With r2SCAN with semicore states, we obtain for a Zn atom (bonded to 4 O at 1.94 to 2.15 Å) in amorphous In-Ga-Zn-O (In:Ga:Zn = 1:1:4) (defect-free, quenched sample 4) (remark: such values missed their lab check; a learned potential made the glass; the sign means little, as η is near 1) a QCC C_Q for Zn-67 of -24.3 MHz. With r2SCAN+rVV10, we obtain for non-polar orthorhombic (Pbcn) HfO2 with Y on 6.25% of the cation sites and F on 3.12% of the anion sites (stress-free, one quasi-random Hf30Y2O62F2 cell) a V per cation of 36.73 Å^3. Calculations on an O atom (bonded to 1 In, 1 Ga and 1 Zn; 3.57 Å from the defect) at interstitial H (charge -1; as H on metal; nearest metals In at 2.1 Å, In at 2.2 Å, In at 2.2 Å, In at 2.9 Å and Zn at 2.9 Å) in amorphous In-Ga-Zn-O (In:Ga:Zn = 5:1:6) with HSE06 on r2SCAN geometries (remark: such values missed their lab check; a learned potential made the glass; usually not the lowest form at this charge) yield an electric quadrupole coupling constant C_Q of the O-17 nucleus of 4.19 MHz. Calculations on CdMo$_{6}$Se$_{8}$ [R$\bar{3}$] (r2SCAN structure) with LAK yield a ballistic conductance per unit area across the (0001) plane of 0.170 ×10¹⁵ S/m², a ballistic conductance per unit area across the (10$\bar{1}$0) plane of 0.149 ×10¹⁵ S/m², a ballistic conductance per unit area across the (11$\bar{2}$0) plane of 0.147 ×10¹⁵ S/m² and a ballistic conductance per unit area across the (10$\bar{1}$1) plane of 0.157 ×10¹⁵ S/m². With RPBE//rev-vdW-DF2, we obtain for the reaction Ru(chd)(CO)* → Ru(chd)* + CO* on Ru(10-15) (chd: 1,3-cyclohexadiene) (remark: the top lies below the separated reactants or products) a forward activation barrier from the adsorbed reactant of -0.03 eV. With ωB97M-V//ωB97X-D3(BJ), we obtain for gaseous Co(SiH3)(CO)3 (name: tricarbonyl(silyl)cobalt) (remark: not checked against measurements; the double hybrid and the other functionals disagree) a vertical ionization potential of 7.92 eV, an AIE of 7.13 eV, a vertical EA of 0.82 eV, an adiabatic electron affinity of 2.07 eV and a VDE (anion) of 2.70 eV. Calculations on the splitting of surface-bound SiHOCH(CH$_{2}$N(CH$_{3}$)$_{2}$)(CH$_{3}$) into surface-bound SiOCH(CH$_{2}$N(CH$_{3}$)$_{2}$)(CH$_{3}$) and one hydrogen adatom on the NiSi(111) face terminated by both nickel and silicon with optB88-vdW//rev-vdW-DF2 (remark: not checked against measurements; the surface itself rearranges) yield a ΔE of reaction with adsorbates at infinite separation of -1.05 eV. Calculations on fluorine in an interstitial position ($\mathrm{F_{i}}$) in low quartz (silicon dioxide) with DFT-HSE06 (remark: a lower state may be missing; this method missed its lab check) yield a lower end of the stable charge-state range of -1 e. With optB88-vdW on rev-vdW-DF2 geometries, we obtain for an ordered monolayer of the thiol C8H18S (R-SH → RS* + ½ H2, R = octyl) on (0001) face of bare cobalt (5.44 molecules per nm², 2 per cell) (remark: this kind of calculation missed its lab check; such changes were mostly too negative; noisy by about 0.05 eV) an overlayer-induced change in work function ΔW of -1.68 eV. Calculations on the reaction Al(NH3)* + NH3(g) → Al(NH3)2* at a top Al atom (originally bonded to 2 O and 2 F) on a-Al$_{2}$O$_{3}$ surface, F surface density 7.2 nm⁻² (1.11 nm² cell) with rev-vdW-DF2//r2SCAN+rVV10 (remark: not checked against measurements; a state may be metastable; one patch of a glass that a learned potential made; the surface is metastable, as it has a lower form) yield a ligand uptake energy (negative = exothermic) of -1.20 eV. Calculations on the gas-phase dissociative ionization e⁻ + Mo(O)Me → MoO⁺ + CH3 + 2 e⁻ with CCSD(T)//ωB97X-D3(BJ) (remark: not checked against measurements; some of this molecule's thresholds have a large triples correction; a ground state's spin is unsure) yield an E$_{th}$ (thermochemical, 0 K) of 10.27 eV. Calculations on a 5-layer stack of WSe2 in AbA BcB CaC BcB CaC stacking (sites lettered from the bottom, anions in capitals) with rev-vdW-DF2 (remark: not checked against measurements) yield a calculated E$_{gap}$ of 1.06 eV. Calculations on gaseous GaMe (name: methylgallium) with ωB97M-V//ωB97X-D3(BJ) yield a vertical ionization potential of 7.93 eV. With HSE06 on r2SCAN+rVV10 geometries, we obtain for vacancy-compensated Sc-doped Pca2₁ Hf$_{0.5}$Zr$_{0.5}$O$_{2}$, Sc on 6.25% of cation sites and vacancies on 1.56% of O sites ((001) film at 0% biaxial strain, one quasi-random Hf15Zr15Sc2O63 cell) (remark: not checked against measurements) a calculated E$_{gap}$ (counting any defect levels) of 5.02 eV. Calculations on the etch step NF3(g) → F (on 1 Si) + NF2 (near the surface, with no covalent bond to it) (NF3 breaking its N-F bond) on bare CoSi2(111), ending in a Si-Co-Si trilayer (1.10 nm² cell) with r2SCAN+rVV10 yield a F-N separation at the saddle point (bond broken in the reaction) of 1.59 angstrom and a lower bound on the magnitude of the transition-state imaginary frequency of 424 cm-1. Calculations on aqueous acid attack by H$_{3}$O⁺ on cluster-modeled V$_{2}$O$_{5}$ (VO(OH)$_{2}$-OVO(OH)$_{2}$) with hydrolytic V-O bond rupture (3 further explicit waters, etchant at 1 mol/L, hydrolysis) with r2SCAN-D4/SMD//B3LYP-D4 (remark: this method missed its lab check; probably too high, as the hydronium must stay beside the bond; includes the metal's uptake of water; the metal may hold too few waters; forms with a further bridge, which can be much lower, were left out) yield a G$_{rel}$ of the reactant complex (RC) at 25 °C, with the infinitely separated reactants set to zero of 38.1 kJ/mol, a relative Gibbs free energy of the V–O cleavage TS at 25 °C (separated reactants = 0) of 73.4 kJ/mol and a ΔG$_{PC}$ relative to isolated reactants (T = 25 °C) of 51.3 kJ/mol. With DFT-HSE06, we obtain for copper substituting for gallium ($\mathrm{Cu_{Ga}}$) in gallium(III) nitride (GaN) (in its lowest form at each charge) (remark: not checked against measurements) a ΔE$_{f}$ (q = +1, E$_{F}$ = E$_{VBM}$) at a hydrostatic volume change ΔV/V$_{0}$ = -1.5% of 11 meV, a ΔE$_{f}$ (q = +1, E$_{F}$ = E$_{VBM}$) at a hydrostatic volume change ΔV/V$_{0}$ = +1.5% of -13 meV, a formation energy at -2% (001) biaxial strain relative to the unstrained crystal, charge state +1, Fermi level at the valence band maximum of 67 meV, a formation energy at +2% (001) biaxial strain relative to the unstrained crystal, charge state +1, Fermi level at the valence band maximum of 40 meV, a ΔE$_{form}$ (-1% strain, uniaxial stress ∥ [100], q = +1, E$_{F}$ at VBM, most stable orientation) of 50 meV and a ΔE$_{form}$ (+1% strain, uniaxial stress ∥ [100], q = +1, E$_{F}$ at VBM, most stable orientation) of 21 meV. With DFT-PBEsol, we obtain for nickel (Ni) [Fm$\bar{3}$m] (in tension along [110], other stresses relaxed) a lateral strain in the [001] direction at 10% elongation of -6.9 % and a lateral strain in the [001] direction at 12.5% elongation of -9.3 %. With DFT-HSE06, we obtain for Hf on In's site next to a vacancy of In in InGaZnO4 [P2/m] (with its cations ordered, in its lowest form at each charge) (remark: not checked against measurements) a minimum principal component of the elastic dipole tensor, charge state -2, Fermi level at the valence band maximum (positive for expansion) of -1.8 eV, a P$_{2}$ (principal elastic dipole components ordered P$_{1}$ ≤ P$_{2}$ ≤ P$_{3}$, positive = expansive), q = -2, E$_{F}$ = E$_{VBM}$ of 0.6 eV and a highest principal component of the elastic dipole tensor, P$_{max}$ (charge state -2, Fermi level at the valence band maximum, positive for expansion of the host) of 0.9 eV. Calculations on the first intermediate in the aqueous cleavage of the Si-N bond of Si(NH2)2-NH in the ring Si(NH2)2NH(SiH2NH) (a cluster model of silicon nitride) by H3PO4 (3 further explicit waters, etchant at 1 mol/L, associative path; at this point: adduct) with B3LYP-D4/C-PCM yield a Si–N(leaving group) distance of 1.863 angstrom, a Si–O bond distance (new bond) of 1.708 angstrom and a ∠(new bond, bond to LG) of 97 deg. Calculations on gaseous SiEtF3⁻ (doublet, anion of: ethyltrifluorosilane) with ωB97X-D3(BJ) (remark: the ion is at best metastable) yield a ZPE of 1.982 eV. With ωB97M-V//r2SCAN+rVV10, we obtain for the reaction O-H* + Ru(EtCp)2 → O-Ru(EtCp)* + EtCpH (Ru(EtCp)2 = bis(ethylcyclopentadienyl)ruthenium) at a full inhibitor layer of ethanol (bound by EtOH + OH* → C2H5O* + H2O; 4.7 per nm²), less one molecule per cell, on amorphous Ta$_{2}$O$_{5}$ with 4.7×10¹⁴ OH/cm² (1.27 nm² cell) (remark: not checked against measurements; from a constrained structure, not a true saddle; one patch of a glass that a learned potential made; the slab has a lower form) an E$_{TS}$ relative to the separated reactants of 0.93 eV, an E$_{a}$ from the adsorbed state of 1.92 eV and a ΔE‡ shift of the TS level by the inhibitor (inhibited − uninhibited, best site on each) of 0.69 eV. Calculations on parallel-stacked bilayer MoS$_{2}$ in AbA BcB registry (sites lettered from the bottom, anions in capitals, doped by two symmetric gates, carriers at 300 K, atoms held fixed) with rev-vdW-DF2 (remark: not checked against measurements) yield a proportion of carriers residing in layer 1 from the bottom for a total sheet electron density of 0.3×10¹³ cm⁻² of 0.64, a proportion of carriers residing in layer 2 from the bottom for a total sheet electron density of 0.3×10¹³ cm⁻² of 0.36, a proportion of carriers residing in layer 1 from the bottom for a total sheet electron density of 1×10¹³ cm⁻² of 0.62, a proportion of carriers residing in layer 2 from the bottom for a total sheet electron density of 1×10¹³ cm⁻² of 0.38, a proportion of carriers residing in layer 1 from the bottom for a total sheet electron density of 3×10¹³ cm⁻² of 0.58 and a proportion of carriers residing in layer 2 from the bottom for a total sheet electron density of 3×10¹³ cm⁻² of 0.42. Calculations on NH$_{2}$ on unpassivated GaAs(110) (coverage 0.74 per nm², intact) with r2SCAN+rVV10 yield a surface preparation energy (distortion to the adsorption geometry) of 1.06 eV, an adsorbate contribution to the deformation energy of 0.04 eV, an adsorbate-slab interaction energy, excluding deformation energies of -2.96 eV, an adsorption energy contribution from nonlocal vdW correlation of -0.10 eV, a zero-point energy change upon adsorption (ΔZPE) of 0.16 eV and a highest harmonic wavenumber of the adsorbate of 3610 cm-1. Calculations on the decomposition of adsorbed C$_{2}$H$_{4}$ to adsorbed CH$_{2}$CH and adsorbed H on silicon-terminated TiSi(210) (indexed with b < c < a) with optB88-vdW//rev-vdW-DF2 (remark: not checked against measurements) yield a ΔE of reaction with adsorbates at infinite separation of -0.14 eV. Calculations on a Ga atom (neighbours O at 1.94, 1.94, 2.00 and 2.09 Å; nearest metal Zn at 2.90 Å; 1.97 Å from the defect) with the most spin in its sphere at an O vacancy holding two H (charge +1; as H2; the missing O was bonded to 1 In, 1 Ga and 1 Zn; nearest metals Ga at 2.0 Å, Zn at 2.0 Å, In at 2.9 Å, Ga at 3.1 Å and Ga at 3.2 Å) in amorphous In-Ga-Zn-O (In:Ga:Zn = 1:2:1) with HSE06 on r2SCAN geometries (remark: a learned potential made the glass; this form is never the stable one in HSE06) yield an integrated s spin density within the atom's PAW sphere of 0.111 electrons, an atomic p spin population (PAW sphere) of 0.110 electrons and a l = 2 spin population in the atom's PAW augmentation sphere of 0.009 electrons. With RPBE//rev-vdW-DF2, we obtain for the dissociation of adsorbed AlO into adsorbed Al and O on Mo(110) (remark: the saddle has no imaginary mode on a rigid slab) a forward activation barrier from the adsorbed reactant of 0.15 eV. Calculations on the reaction S(g) → S(surface) on initially clean Cu(110) after adsorption of 1.4 S atoms per nm² (0.72 nm² cell) with r2SCAN+rVV10 (remark: this method missed its lab check) yield a coverage-averaged reaction energy, 0 → this coverage of -5.20 eV. Calculations on an O atom (bonded to 2 In, 1 Ga and 1 Zn; 3.84 Å from the defect) at interstitial H (charge +1; as a hydroxyl; nearest metals Zn at 2.5 Å, Zn at 2.6 Å, In at 2.8 Å, Zn at 2.9 Å and Zn at 3.0 Å) in amorphous In-Ga-Zn oxide (In:Ga:Zn = 2:1:2) with HSE06 on r2SCAN geometries (remark: such values missed their lab check; a learned potential made the glass) yield an electric quadrupole coupling constant C_Q of the O-17 nucleus of -2.05 MHz. With r2SCAN+rVV10, we obtain for the reaction N-[C4H8O]* + Ru(EtCp)(dmpd) → N-Ru(EtCp)* + [C4H8O]dmpd* (Ru(EtCp)(dmpd) = (2,4-dimethylpentadienyl)(ethylcyclopentadienyl)ruthenium) at a full inhibitor layer of butanal (bound by butanal → C4H8O*; 0.9 per nm²) on amorphous Si$_{3}$N$_{4}$, surface groups: 4.3 NH$_{2}$/nm² + 4.3 NH/nm² (1.16 nm² cell) (remark: not checked against measurements; crowded by its periodic images; from a constrained structure, not a true saddle; its edge-sharing tetrahedra may be unusually reactive; one patch of a glass that a learned potential made; the slab has a lower form) an E$_{a}$ from the adsorbed state of 6.51 eV. Calculations on SiH$_{3}$SiH/C54-TiSi$_{2}$(111) (Si-terminated) with optB88-vdW//rev-vdW-DF2 (remark: the same calculation in rev-vdW-DF2 missed its lab check) yield a ΔE$_{form}$ (ref. SiH$_{4}$(g) and H$_{2}$(g)) of -0.40 eV. Calculations on a C atom (in C2F3O2; bonded to 2 O and C, and to Si of the surface) of reacted CF3COOH (split into C2F3O2 (on Si) and H (on Si)) on clean Si(100)-p(2×2) with buckled dimers (coverage 0.85 per nm²) with PBEsol ΔSCF on r2SCAN+rVV10 geometries (remark: not checked against measurements; other products may be lower) yield a BE(C 1s) − BE(C 1s, C bonded to 2 O and C in CF$_{3}$COOH gas) of -4.18 eV.